Simulation summary

crystal; case; theory; remark; In 1s binding energy shift without final-state effects, relative to the In average in the defect-free film [eV]; defect-induced initial-state shift in the In 1s binding energy of the same atom [eV]
amorphous InGaZnO4 (a-InGaZnO4); "In atom (bonded to 6 O; 2.70 Å from the defect) at interstitial H (charge -1; as a hydroxyl; nearest metals Ga at 2.4 Å, Zn at 2.7 Å, In at 2.7 Å, Ga at 2.9 Å and Ga at 3.0 Å)"; r²SCAN; "not checked against measurements; a learned potential made the glass; metals trap two of the electrons, and in HSE06 such forms are almost never as stable as charge +1; includes a lasting rearrangement of the glass; without the cell's charged background, about 0.2 eV higher per unit of positive charge; with the core hole its sign may differ"; -0.12; 0.00